Calculated properties

Q: What does r²SCAN+rVV10 give for MnYB (space group P4/nmm)?
A: The ħω_p (intraband, unscreened) is 3.59 eV, the smallest principal Drude plasma energy ħω_p is 3.33 eV, the lowest plasmon energy is 14.17 eV, the solar-weighted absorptance of an optically thick sample is 50 %, the luminous transmittance T_lum for a 10 nm thin film is 38 % and the energy width ΔE of the hyperbolic window is 0.00 eV.

Q: What does r2SCAN give for AgPtMg2Ba (space group I4mm)?
A: The ħω_p (intraband, unscreened) is 4.57 eV, the smallest principal Drude plasma energy ħω_p is 4.45 eV, the lowest plasmon energy is 7.60 eV, the −ε′/ε″ (633 nm) is 1.2, the solar-weighted absorptance of an optically thick sample is 31 % and the luminous transmittance T_lum for a 10 nm thin film is 42 %.

Task: estimate the r2SCAN result for SnHg3H4 (space group P-1).
Answer: ħω_p (intraband, unscreened) 5.63 eV, smallest principal Drude plasma energy ħω_p 4.85 eV, lowest plasmon energy 8.08 eV, −ε′/ε″ (633 nm) 1.7, solar-weighted absorptance of an optically thick sample 29 % and luminous transmittance T_lum for a 10 nm thin film 52 %

Task: estimate the r2SCAN result for Sn7Ni2Nd3 (space group Cmmm).
Answer: ħω_p (intraband, unscreened) 3.44 eV, smallest principal Drude plasma energy ħω_p 2.68 eV, lowest plasmon energy 13.74 eV, −ε′/ε″ (633 nm) 0.20, solar-weighted absorptance of an optically thick sample 38 % and luminous transmittance T_lum for a 10 nm thin film 22 %